Computed values

Compound & Symmetry & Case & Functional & Remark & Surface energy [J/m2] \\
\hline
Fe4IrAl5 & P4/mmm & (110) surface, 4.1 Å film & MACE-MPA-0 (machine-learned potential) & - & 1.7 \\
tetragonal niobium nickel arsenide Nb$_{4}$NiAs(101) slab & P4/mcc & 3.9 Å slab & DFT (r2SCAN) & - & 2.0 \\
Ta2NbAsP2 & Amm2 & (010) surface, 5.0 Å film & DFT (PBEsol) & - & 2.6 \\
tetragonal europium carbide EuC$_{2}$(100) slab & I4/mmm & 9.5 Å slab & HISS & doubtful: it includes the strain energy of another functional's geometry & 0.9 \\
orthorhombic cesium sodium hydride CsNa$_{2}$H$_{3}$(010) slab & Immm & 9.5 Å slab & TPSS & doubtful: it includes the strain energy of another functional's geometry & 0.2 \\
Sc2MoSi2 & P4/mbm & (100) surface, 10.0 Å film & DFT (PBEsol) & - & 2.4 \\
tetragonal Mg$_{4}$Rh$_{5}$Zn intermetallic & P4/mmm & (110)-oriented surface, 6.5 Å slab & DFT (r2SCAN) & - & 1.8 \\
monoclinic magnesium palladium phosphide MgPd$_{3}$P(010) slab & P2$_{1}$/m & 5.9 Å slab & PET-MAD-S 1.6 (machine-learned potential) & - & 1.1 \\